| Formula | Space group | Case | experimental value | Theory | Remark | Result |
|---|---|---|---|---|---|---|
| tetragonal lead zirconate titanate 50/50 (Pb2ZrTiO6) | I4mm, #107 | wavelength: 1064 | - | at 1064 nm, r²SCAN carried to HSE06's gap by Miller's rule | - | effective NLO coefficient at 1064 nm for optimised phase-matching angles 0.00 pm/V; squared phase-matched non-linear coefficient over refractive index cubed at 1064 nm 0.00 pm²/V²; Kurtz–Perry effective NLO coefficient dKP at a fundamental wavelength of 1064 nm 9.97 pm/V; d_max at 1064 nm for E(2ω) ∥ E(ω) 11.79 pm/V |
| cubic CaAg2 | Fd-3m, #227 | - | - | r2SCAN | - | calculated density 6.40 g/cm3; decomposition energy ΔEd (compound minus competing phases) 34 meV per atom; crystal binding energy relative to isolated atoms 2.85 eV/atom; density of states at the Fermi energy 0.53 per eV per atom |
| tetragonal NiSi3P4 | I-42m, #121 | - | - | r²SCAN+rVV10 | - | calculated density 3.22 g/cm3; decomposition energy ΔEd (compound minus competing phases) -19 meV per atom; crystal binding energy relative to isolated atoms 4.49 eV/atom |
| tetragonal scheelite BiVO4 | I41/a | - | BiVO4 (monoclinic scheelite): static permittivity = 68 (ceramic, at microwave frequency) | r2SCAN | - | ε(0) 74.7 |
| hexagonal Li2Sb | P-62c, #190 | - | - | r2SCAN | - | formation energy from the elements -0.67 eV/atom |
| cubic caesium lead fluoride | Pm-3m, #221 | - | - | HSE06 | - | calculated min. direct gap 3.87 eV |
| monoclinic CsSb2F7 | C2, #5 | - | - | r2SCAN | - | net magnetic moment μ 0.00 Bohr magnetons per atom |
| cubic Lu2RhIr | Fm-3m, #225 | - | - | PBEsol | - | logarithmically averaged phonon energy ħω_log 11.9 meV; twice the first moment of the Eliashberg function α²F(ω) 13 meV² |
| antifluorite Li2Se | Fm-3m | - | - | a calculation of effective masses (r²SCAN on HSE06's structure, without spin-orbit coupling) | - | averaged hole mass from the r2SCAN meta-GGA 1.01 m_0; electron DOS mass 0.81 m_0; electron effective mass in the lightest direction 0.38 m_0; electron effective mass in the heaviest direction 0.38 m_0; energy of the next band above the CBM at the same k-point, relative to the CBM 3.40 eV; hole DOS mass 3.25 m_0 |
| monoclinic Cd2At2IO9(IO3) | P2_1, #4 | - | - | r²SCAN+rVV10 | without LO-TO splitting | highest-frequency Γ mode without LO–TO splitting 785 cm-1 |
| rhombohedral Mn2SbI | R-3m, #166 | - | - | r²SCAN+rVV10 | - | cell volume per atom 25.8 A^3/atom |
| cubic Laves phase CuBe2 | - | compare: mixture | - | PBEsol | - | volume calculated with the PBEsol functional 8.73 A^3/atom; E_form at the PBEsol level -0.152 eV/atom |